DFT results

PET-MAD-S 1.6 (machine-learned potential) gives V4C3 (space group C2/m) (remark: without LO-TO splitting) an ω_max(Γ) of 713 cm-1.